We ran r2SCAN meta-GGA on monoclinic Gd13Bi3O24 (space group Pm, no. 6) (remark: the magnetic order is undecided) and found that its magnetic moment per atom is 0.17 Bohr magnetons per atom.